## CrB4 (chromium tetraboride) (Pnnm, no. 58)
PBEsol+DMFT results
calculated VBM–CBM gap: 0.00 eV

## Co1 Ni5 (Cmmm, no. 65)
HSEsol results
calculated VBM–CBM gap: 0.00 eV

## RbKSb2S4 (C2), +1.6% biaxial strain in the (001) plane, other dimensions held
DD-RSH-CAM results
calculated VBM–CBM gap: 3.15 eV

## Ag3 K1 Se4 Ti1 (P-43m, no. 215)
evGW@r2SCAN results
calculated VBM–CBM gap: 2.45 eV

## Ga1 Sc2 Ti1 (P4/mmm, no. 123), lattice parameters set to Sc2HfGa values
hybrid DFT (HSE06) results
calculated VBM–CBM gap: 0.00 eV

## Cd4SbAsI2 (I-4)
DFT (LDA) results
calculated VBM–CBM gap: 0.41 eV

## tetragonal zirconia, +2% (100) biaxial strain, out-of-plane dimension fixed
DD-r2SCANH results
calculated VBM–CBM gap: 6.15 eV
experiment: unstrained ZrO2 (tetragonal, P42/nmc): band gap 5.8 eV

## O8 Sn1 Zr3 (P-43m, no. 215)
hybrid DFT (HSE06) results
calculated VBM–CBM gap: 5.79 eV